With HSE06 on r2SCAN geometries, we obtain for an O atom (bonded to 2 Ga and 2 Zn; to 2 Ga and 1 Zn without the defect; 3.80 Å from the defect) at interstitial H (charge +1; as a hydroxyl; nearest metals Zn at 2.3 Å, Zn at 2.6 Å, Zn at 2.6 Å, Zn at 2.7 Å and Ga at 2.8 Å) in amorphous form of InGaZnO4 (remark: such values missed their lab check; a learned potential made the glass) a ¹⁷O QCC (C_Q) of 1.66 MHz.